First-principles data

r2SCAN gives Sc7BCl12 in R3 (at 600 K) a median mean free path of heat-carrying phonons of 14 nm, a median group velocity v_g of the heat carriers of 2.6 km s⁻¹ and a median phonon scattering time for heat-carrying modes of 5.0 ps.

r2SCAN predicts that Mg3IrO6 in R-3 (at 300 K) has a median mean free path of heat-carrying phonons of 42 nm, a median group velocity v_g of the heat carriers of 3.3 km s⁻¹ and a median phonon scattering time for heat-carrying modes of 12 ps.

r2SCAN predicts that zinc-blende indium nitride (at 300 K) has a median mean free path of heat-carrying phonons of 240 nm, a median group velocity v_g of the heat carriers of 3.1 km s⁻¹ and a median phonon scattering time for heat-carrying modes of 61 ps.

r2SCAN gives ZnBaPF in P4/nmm (at 300 K) a median mean free path of heat-carrying phonons of 30 nm, a median group velocity v_g of the heat carriers of 2.2 km s⁻¹ and a median phonon scattering time for heat-carrying modes of 14 ps.

r2SCAN gives Cu4TiSe4 in I-42m (at 300 K) a median mean free path of heat-carrying phonons of 110 nm, a median group velocity v_g of the heat carriers of 2.2 km s⁻¹ and a median phonon scattering time for heat-carrying modes of 44 ps.

r2SCAN predicts that Ca₂SrSbN in P4/mmm (at 600 K) has a median mean free path of heat-carrying phonons of 3.3 nm, a median group velocity v_g of the heat carriers of 2.7 km s⁻¹ and a median phonon scattering time for heat-carrying modes of 1.9 ps.

r2SCAN gives calcium copper fluoride (CaCuF₄) in I4/mcm (at 300 K) a median mean free path of heat-carrying phonons of 29 nm, a median group velocity v_g of the heat carriers of 2.9 km s⁻¹ and a median phonon scattering time for heat-carrying modes of 9.1 ps.

r2SCAN predicts that jadeite (NaAlSi2O6) in C2/c (at 600 K) has a median mean free path of heat-carrying phonons of 10 nm, a median group velocity v_g of the heat carriers of 4.4 km s⁻¹ and a median phonon scattering time for heat-carrying modes of 2.4 ps.